a-SiO2 slab with 4.1 surface OH per nm², reaction O-H* + MoOF4 → O-MoOF3* + HF at a full inhibitor layer of bis(dimethylamino)dimethylsilane (bound by SiMe2(NMe2)2 + H* → SiC4H12N* + C2H7N; 2.1 per nm²), less one molecule per cell,, surface cell area 1.45 nm², p = 10 Pa / transition-state theory on HSE06-D3(BJ)//r2SCAN+rVV10 (remark: not checked against measurements; one patch of a glass that a learned potential made; the reference layer relaxed to a lower form; the slab has a lower form; with estimated vibrations) / log10(net TOF / s⁻¹) at 250 °C, without competing reactions -1.2 / log10(net TOF / s⁻¹) at 400 °C, without competing reactions -1.0 / log10(net TOF / s⁻¹) at 550 °C, without competing reactions -0.9
a-Si3N4 surface bearing 4.3 NH2 groups and 4.3 NH groups per nm², reaction [C5H7O2]* + Hf(NMe2)4 → NMe2* + [C5H7O2]Hf(NMe2)3 (Hf(NMe2)4 = tetrakis(dimethylamido)hafnium) at a full inhibitor layer of acetylacetone (enol) (bound by Hacac + NH2* → C5H7O2* + NH3; 3.4 per nm²), surface cell area 1.16 nm², p = 10 Pa / transition-state theory on optB88-vdW//r2SCAN+rVV10 (remark: not checked against measurements; from a constrained structure, not a true saddle; its edge-sharing tetrahedra may be unusually reactive; one patch of a glass that a learned potential made; other bonds change too; the final products' energy is unknown; the slab has a lower form; with estimated vibrations) / log10(net TOF / s⁻¹) at 150 °C, without competing reactions -59.1 / log10(net TOF / s⁻¹) at 250 °C, without competing reactions -49.1 / log10(net TOF / s⁻¹) at 350 °C, without competing reactions -42.3